DFT results

Formula	Symmetry	System	Theory	Remark	²⁹Si A-tensor principal component of least magnitude [MHz]	Intermediate-magnitude principal value of the ²⁹Si hyperfine tensor [MHz]	²⁹Si principal hyperfine coupling constant of largest magnitude [MHz]
diamond cubic Si	Fd-3m	interstitial B, charge 0, spin 1/2, about Cs symmetry, nucleus: Si with 4 Si at 2.35 to 2.36 Å, 5.61 Å from the atom with the most spin, mean of 2 alike	HSE06	this charge is never the stable one; the isotropic part lacks core polarization	-20.4	-21.0	-27.5